First-principles data

Nb₂TeO₈ [C2/m] by r2SCAN => formation enthalpy -2.11 eV atom⁻¹
K₄ScNp₃Se₈ [R3̄m] by r2SCAN+rVV10 => formation enthalpy -1.82 eV atom⁻¹
RuZn₁₃ [C2/m] by r2SCAN => formation enthalpy -0.10 eV atom⁻¹
ScMn₆Ge₆ [P6/mmm] by r2SCAN => formation enthalpy -0.29 eV atom⁻¹
TlTaOI₄ [C2] by r2SCAN+rVV10 => formation enthalpy -1.11 eV atom⁻¹
Rb₂CaNp₃O₁₂ [C2/m] by r2SCAN => formation enthalpy -2.77 eV atom⁻¹
LiYNi₂Ge₂ [P3̄m1] by r2SCAN => formation enthalpy -0.64 eV atom⁻¹
MgRuAl₁₁ [C2/m] by r2SCAN => formation enthalpy -0.11 eV atom⁻¹